DFT results

Compound & Functional & Remark & Nearest-neighbor F distance at the saddle point of the minimum-barrier hop [Å] & Adatom z coordinate at the saddle point of the easiest hop, with the clean surface's topmost atom at z = 0 [Å] & Magnitude of the adatom's Hirshfeld magnetic moment (spin only) at the easiest hop's transition state [μ_B] \\
\hline
one Ag adatom on Si(111):F (one F on each surface Si) & r²SCAN+rVV10 & may depend on the cell and k-mesh; an idealized termination & 2.49 & 0.39 & 0.00 \\